Computed values

compound & symmetry & system & theory & remark & result \\
\hline
SnGe2SeTe2 & No. 164 & under biaxial strain of +3% in the (11-20) plane & DFT (LDA) & - & density of states within about 0.2 eV of the Fermi level 0.032 states/eV per atom \\
ZrS (zirconium monosulfide) & No. 129 & -1% strain applied along the [100] axis & DFT-r2SCAN & - & density of states within about 0.2 eV of the Fermi level 0.647 states/eV per atom; mean Fermi velocity 4.701 10⁵ m/s; energy relative to the unstrained cell 0.457 meV/atom; uniaxial stress, positive in tension -0.825 GPa \\
SrMgAl4 & P6/mmm & on the lattice of SrMgGa4 & vdW-DF-cx & - & density of states within about 0.2 eV of the Fermi level 0.392 states/eV per atom \\
MoVSnS6 & No. 156 & at p = 2 GPa & WC & - & density of states within about 0.2 eV of the Fermi level 0.310 states/eV per atom; spin polarisation near the Fermi level 37.66 %; largest spin moment on one atom 1.034 μB \\
Rh3MnSc2 & No. 65 & - & DFT-r2SCAN & - & density of states within about 0.2 eV of the Fermi level 0.278 states/eV per atom; spin polarisation near the Fermi level 19.81 %; largest spin moment on one atom 3.981 μB \\
Co2HfP2 & No. 164 & - & DFT-HSE06 & - & density of states within about 0.2 eV of the Fermi level 0.444 states/eV per atom \\
SbSO & No. 139 & - & DFT-r2SCAN & - & density of states within about 0.2 eV of the Fermi level 0.066 states/eV per atom \\
ordered Hf0.5Ti0.5Rh3 & No. 123 & under biaxial strain of -2.4% in the (001) plane & DFT-r2SCAN & - & density of states within about 0.2 eV of the Fermi level 0.862 states/eV per atom; mean in-plane stress, positive in tension -9.537 GPa \\
L21 AlNi2V & - & - & LDA (VWN) & - & density of states within about 0.2 eV of the Fermi level 0.978 states/eV per atom; mean Fermi velocity 2.291 10⁵ m/s \\
Sn2Ir2Mg & No. 59 & - & rev-vdW-DF2 & - & density of states within about 0.2 eV of the Fermi level 0.418 states/eV per atom \\
TaTi4C5 & No. 87 & at p = 15 GPa & DFT-PBEsol & - & density of states within about 0.2 eV of the Fermi level 0.218 states/eV per atom \\
Pt3RhLa2Si4 & No. 115 & - & DFT-r2SCAN & doubtful & density of states within about 0.2 eV of the Fermi level 0.514 states/eV per atom \\
Mo3Ti4 & No. 8 & under biaxial strain of -2% in the (010) plane & DFT-r2SCAN & - & density of states within about 0.2 eV of the Fermi level 1.091 states/eV per atom; energy relative to the unstrained cell 11.51 meV/atom; mean in-plane stress, positive in tension -5.801 GPa \\
ZnCaGe & No. 194 & - & OFR2 & - & density of states within about 0.2 eV of the Fermi level 0.214 states/eV per atom \\
Pb2TiLiO6 & No. 146 & +1.5% strain applied along the [1-100] axis & DFT-HSE06 & - & density of states within about 0.2 eV of the Fermi level 0.184 states/eV per atom \\
ZnMgCaSi2 & No. 119 & - & WC & - & density of states within about 0.2 eV of the Fermi level 0.335 states/eV per atom \\